First-principles data

HSE06 gives HfGeO4 in I41/amd an energy of formation of -2.8 eV/atom.